## the sublimation Ga2(C5H4N)2(Me)4(s) → Ga2(C5H4N)2(Me)4(g) (C5H4N has SMILES [c-]1ccccn1), molecular crystal, space group C2/c, 4 formula units per primitive cell, an ordered model of a disordered crystal
PBE0-D4//rev-vdW-DF2 results
remark: the same calculation in rev-vdW-DF2 missed its lab check on differences between like compounds
ΔE_sub (static, no vibrations): 124.6 kJ mol⁻¹
enthalpy of sublimation at 298 K: 120.3 kJ mol⁻¹
D4 London dispersion contribution to the sublimation energy (no vibrations): 130.8 kJ mol⁻¹

## amorphous ternary oxide containing indium and gallium in a mole ratio of 1 to 5, Ga atom (neighbours O at 1.82, 1.90, 1.95 and 1.99 Å; nearest metal Ga at 2.90 Å; 2.13 Å from the defect) at an O vacancy holding one H (charge 0; as H on metal; the missing O was bonded to 3 Ga; nearest metals Ga at 1.8 Å, Ga at 2.1 Å, Ga at 2.1 Å, In at 3.2 Å and Ga at 3.4 Å)
HSE06 on r2SCAN geometries results
remark: not checked against measurements; a learned potential made the glass; it may ionize in a larger cell; this method's Ga and In couplings were 30 to 70% too small in two measured radicals; the isotropic part lacks core polarization; this form is never the stable one in HSE06
Ga-69 isotropic HFCC: 482 MHz
smallest-magnitude principal value of the ⁶⁹Ga hyperfine tensor: 461 MHz
⁶⁹Ga hyperfine tensor eigenvalue of second-largest magnitude: 465 MHz
largest-magnitude principal component of the gallium-69 hyperfine interaction: 521 MHz

## CH3 adsorbed on Mo(321) with a precoverage of 2.7 CH2CHCH2 nm⁻², 1.11 nm² surface supercell
optB88-vdW//rev-vdW-DF2 results
remark: the same calculation in rev-vdW-DF2 missed its lab check on clean surfaces
adsorption energy ΔE_ads (exothermic negative): -2.39 eV
adsorption energy difference from the bare surface (positive if weaker): 0.37 eV

## reaction Ir(CH2CHCHCH2)(Cp)* → Ir(CH2CHCHCH2)* + (Cp)* on Ir(100)
RPBE//rev-vdW-DF2 results
remark: no saddle was found on the path; the reactant is unbound in this method, so this means little
maximum energy along the proposed reaction path, relative to the adsorbed reactant: 0.24 eV

## silicon (111) surface terminated with one OH group per outermost atom, band of the O-H stretch of OH bonded to Si (3 modes per cell) at the reacting site after the step O-H* + SiMe3(NMe2) → O-SiMe3* + HNMe2, 1.2 nm² supercell
r2SCAN+rVV10 results
remark: not checked against measurements; an idealized termination; the product may have lower forms
surface-normal component of the infrared intensity per cell: 63 km/mol

## single O vacancy near where noncrystalline Al2O3 meets the (001) face of SnO, 2.8 Å from interface 2 on the SnO side, site with 4 Sn neighbors
HSE06+D3(BJ) results
remark: one site in one model; shallow levels aren't counted
stable charge state across the SnO band gap: 0.00 e

## amorphous In-Ga-Zn oxide (In:Ga:Zn = 1:1:4), O atom (bonded to 1 In and 3 Zn; 3.42 Å from the defect) at interstitial H (charge -1; as a hydroxyl; nearest metals Zn at 2.5 Å, Zn at 2.5 Å, In at 2.7 Å, Zn at 2.7 Å and Zn at 2.8 Å)
r²SCAN results
remark: such values missed their lab check; a learned potential made the glass; metals trap two of the electrons, and in HSE06 such forms are almost never as stable as charge +1; includes a lasting rearrangement of the glass
¹⁷O NMR quadrupolar coupling parameter C_Q: -1.56 MHz
quadrupolar asymmetry parameter η_Q: 0.68

## Ru(EtCp)2 adsorbed on hydroxylated β-Ga2O3(010), with 5.8 terminal OH and 5.8 bridging OH per nm², non-dissociative adsorption, θ = 0.73 nm⁻²
r2SCAN+rVV10 results
net Bader charge of the adsorbate: 0.03 e
adsorption-induced change in vacuum level, ΔE_vac: -0.32 eV

## hydroxylated α-cristobalite SiO2(101) (single silanols, 4.9 OH/nm²), band of the bend of OH bonded to Ga and Si (one mode per cell) at the reacting site before the step Ga-O-H* + HfCl4 → Ga-O-HfCl3* + HCl (earlier: GaMe3 binds at O-H and loses Me as CH4, then H2O replaces the grafted group's Me with OH, releasing CH4 (twice)), 1.6 nm² supercell
r2SCAN+rVV10 results
remark: not checked against measurements
surface-normal component of the infrared intensity per cell: 180 km/mol

## non-crystalline In2O3, O atom (bonded to 3 In; 3.03 Å from the defect) at an O vacancy (charge 0; the missing O was bonded to 3 In; nearest metals In at 1.9 Å, In at 2.0 Å, In at 2.3 Å, In at 2.5 Å and In at 3.4 Å)
HSE06 on r2SCAN geometries results
remark: such values missed their lab check; a learned potential made the glass; it may ionize in a larger cell; includes a lasting rearrangement of the glass
¹⁷O NMR quadrupolar coupling parameter C_Q: 4.29 MHz

## polar orthorhombic hafnia (space group Pca21), Ta_Hf-H_i, q = -3, point group C1
r²SCAN results
H-Ta bond distance at the defect site: 1.786 Å
total magnetic moment (spin contribution): 1 μB

## SiH2I2(ads) → SiH2I(ads) + I(ads) on Si-terminated IrSi(011), axes b < a < c, at an Ir precoverage of 19.1 nm⁻², 1.57 nm² surface supercell
r2SCAN+rVV10//rev-vdW-DF2 results
remark: the same calculation in rev-vdW-DF2 missed its lab check on clean surfaces' barriers; the surface itself rearranges; the saddle is mainly another motion than the bond's breaking; the clean surface's value is doubtful
change in transition-state energy from the clean surface, with both energies relative to the gas: -0.84 eV

## amorphous multicomponent oxide with In, Ga and Zn cations in a mole ratio of 3:2:1, O atom (bonded to 1 In, 1 Ga and 1 Zn; 2.96 Å from the defect) at an O vacancy (charge +2; the missing O was bonded to 1 In, 1 Ga and 1 Zn; nearest metals Ga at 2.2 Å, In at 2.5 Å, Zn at 2.6 Å, In at 3.1 Å and Ga at 3.5 Å)
r²SCAN results
remark: not checked against measurements; a learned potential made the glass; without the cell's charged background, about 0.2 eV higher per unit of positive charge; with the core hole its sign may differ
O 1s binding energy shift in the initial-state approximation, relative to the O mean in the pristine film: 0.28 eV
O 1s binding energy shift in the initial-state approximation, relative to the same atom without the defect: 0.17 eV

## one adsorbed Ge atom on an Zn(0001) substrate
r2SCAN+rVV10 results
shortest adatom–Zn bond length at the saddle point of the hop with the lowest activation energy: 2.46 Å
adatom height at the transition state of the easiest hop, relative to the clean surface's outermost atom: 1.90 Å
Bader charge in the transition state (TS) of the easiest hop: -0.14 e
unsigned Hirshfeld spin moment of the adatom in the transition state for the easiest hop: 0.00 μB

## BP (space group F-43m) doped with C to 2.7×10²¹ cm⁻³ (6.25% substitution of B), periodic dopants in the neutral charge state, lattice vectors of the r2SCAN-relaxed undoped host, spin-orbit effects omitted
HSE06 on r2SCAN geometries results
remark: not checked against measurements
doped-to-undoped band velocity ratio at the Fermi surface, corrected for supercell band folding: 1
fraction of spectral weight remaining in the unfolded band at the Fermi surface (FS): 81 %
C contribution to the band at the Fermi level: 7.3 %
replaced-atom character of the undoped band at the Fermi surface: 2.4 %

## cubic yttria, Ca_Y, charge 0, spin 1/2, on the Y site with 6 O at a mean 2.28 Å, about C1 symmetry, nucleus: O with 4 Y at 2.25 to 2.33 Å, 2.84 Å from the atom with the most spin
r2SCAN on HSE06 geometries results
remark: a lower, rearranged state exists
local spin population from Voronoi analysis: 0.081 electrons